At the MACE-MPA-0 (machine-learned potential) level, Ge at the As position (Ge$_{As}$) in chalcopyrite SnZnAs$_2$ (site fraction 1/16) shows a substitution energy of 0.69 eV.
According to DFT (PBEsol), Na at the Sr position (Na$_{Sr}$) in ZnRuSr$_2$O$_6$ (C2/m, #12) (site fraction 1/8) (remark: doubtful: two programs disagree under PBEsol) has a density of states within about 0.4 eV of the Fermi level of 0.416 states/eV per atom, a spin polarisation near the Fermi level of 56.66 % and a net spin moment of the cell of 6.98 μB.
According to MACE-MPA-0 (machine-learned potential), NiIr$_4$Ru$_4$ (I4/mmm, #139) has a volume of 14.0 Å³ per atom.
According to HSE12s, the (110) surface of NaCNS (Pnma, #62) (9.6 Å thick) has an electron affinity of 1.78 eV.
At the HISS level, the (110) surface of TiTa4Mo5 (P4/mmm) (4.5 Å film) shows a theoretical band gap of 0.00 eV.
At the BEEF-vdW level, a neutral V vacancy (next to 8 V) in V3W (Fm-3m) (32-atom cell) shows a density of states within about 0.4 eV of the Fermi level of 1.371 states/eV per atom.
According to DFT (PBEsol), the (100) surface of In$_2$TeS$_4$ (I4/m, #87) (3.6 Å thick) has a work function of 6.20 eV.
At the r2SCAN+rVV10 level, the (10-10) surface of BaLa2Se3 (P-3m1) (3.8 Å film) shows a density of states within about 0.2 eV of the Fermi level of 0.903 states/eV per atom.